Simulation summary

Task: estimate the LDA result for ScAlInGaO6 (R3).
Answer: mixing energy relative to ScIn₂GaO₆ and ScAl₂GaO₆ in the R3 structure -4.188 meV/atom